DFT results

We ran PET-OMat-S (machine-learned potential) on the P_i^{×} defect in silver diphosphide (P21/c, #14) (24-atom host supercell, P-rich regime) and found that its formation enthalpy is 2.1 eV.
We ran DFT-r2SCAN on a neutral Si-on-Ge antisite (site 1 of 5) in SiGe (Cm) (30-atom cell, Ge-rich) (remark: doubtful: it includes the strain energy of another functional's geometry) and found that its formation enthalpy is 0.0 eV.
We ran PW91 on a neutral H interstitial in BaPdF4 (I4/mcm) (24-atom cell, from the pure elements) and found that its formation enthalpy is 0.2 eV.
When a neutral Al vacancy in TiNi2Al (Fm-3m) (32-atom cell, from the pure elements) is calculated with MACE-MPA-0 (machine-learned potential), the formation enthalpy is 3.1 eV.
When a neutral Al vacancy in Y2AlSi2 (C2/m) (under +1.5% of biaxial strain in the (001) plane, 35-atom cell, from the pure elements) is calculated with DFT-PBEsol, the formation enthalpy is 2.1 eV.
When the H_i^{×} defect in gold (Fm-3m, #225) (27-atom supercell, elemental reference states) is calculated with DFT-PBE (remark: doubtful), the formation enthalpy is 0.6 eV.
We ran DFT-r2SCAN on the F_i^{×} defect in MgZnO2 (R-3m, #166) (28-atom supercell, elemental reference states) and found that its formation enthalpy is 1.7 eV.
We ran DFT-PBE on the Va_Ge^{×} defect (site 1 of 2) in R8 germanium (32-atom supercell, elemental reference states) and found that its formation enthalpy is 1.2 eV.